[hybrid DFT (HSE06)] H-occupied O vacancy in amorphous In-Zn oxide with In:Zn = 1:1, n = 15 electron-trap sites, EF = E_CBM (remark: a learned potential made the glass; not checked against measurements): proportion of sites with equilibrium charge state +1 = 100 %
[HISS] hydrogen–vacancy complex (one H in V_O) in amorphous InGaZnO₄ quenched at a rate of 270 K ps⁻¹, n = 23 electron-trap sites, EF = E_CBM (remark: a learned potential made the glass; not checked against measurements): proportion of sites with equilibrium charge state +1 = 78 %, proportion of sites with equilibrium charge state -1 = 22 %
[HISS] V_O containing one H in amorphous In_3Ga_1Zn_2O_x, n = 17 electron-trap sites, EF = E_CBM (remark: a learned potential made the glass; not checked against measurements): proportion of sites with equilibrium charge state +1 = 100 %
[hybrid DFT (HSE06)] V_O containing one H in amorphous In_5Ga_1Zn_6O_x, n = 20 electron-trap sites, EF = E_CBM (remark: a learned potential made the glass; not checked against measurements): proportion of sites with equilibrium charge state +1 = 100 %
[HSE06 (relaxed in HSE06)] V_O containing one H in amorphous In_1Ga_1Zn_2O_x, n = 24 electron-trap sites, EF = E_CBM (remark: a learned potential made the glass; not checked against measurements): proportion of sites with equilibrium charge state +1 = 100 %